DFT results

Q: What does r2SCAN+SOC give for a (0001)-oriented surface of V₂WMo₂ [R3̄m, #166] (8.9 Å thin film)?
A: The surface energy σ is 3.26 J/m^2.